Simulation summary

When Ca2CrP2O9 in P2_1/m is calculated with PBE+U, the formation energy is -2.95 eV/atom.

When SnC7 in P-6m2 is calculated with PBE+D3(BJ), the formation energy is 2.25 eV/atom.

We ran SevenNet-l3i5+D3(BJ) (machine-learned potential) on ordered Mg0.25Zn0.75Te in Cm and found that its formation energy is -0.49 eV/atom.

We ran PET-OMat-S (machine-learned potential) on Na2PbSn in P6_3/mmc and found that its formation energy is -0.13 eV/atom.